Computed values

When the (10-10) surface plane of gaspéite (NiCO3) (O termination above NiCO) is calculated with r²SCAN+U, the occupied surface-state energy referenced to the valence band top is 0.43 eV, the unoccupied surface-state depth (E_c − E_ss) is 0.85 eV and the average surface stress (f_xx + f_yy)/2 (positive in tension) is 0.1 N/m.
We ran r²SCAN+rVV10 on the (010) surface plane of olivine-type Ca2GeS4 (a half layer of Ca termination above S) and found that its occupied surface-state energy referenced to the valence band top is 0.48 eV and its average surface stress (f_xx + f_yy)/2 (positive in tension) is 0.8 N/m.
When the (010) surface plane of ZrVO4 (No. 13) (2 O termination above Zr) is calculated with r²SCAN+U, the occupied surface-state energy referenced to the valence band top is 0.22 eV and the average surface stress (f_xx + f_yy)/2 (positive in tension) is 1.5 N/m.
We ran r2SCAN on the (100) surface plane of ZrSnGe2O7 (No. 5) (O termination above a half layer of O, Ge, a half layer of O and ZrSnO) and found that its occupied surface-state energy referenced to the valence band top is 0.13 eV, its unoccupied surface-state depth (E_c − E_ss) is 0.52 eV and its average surface stress (f_xx + f_yy)/2 (positive in tension) is 0.5 N/m.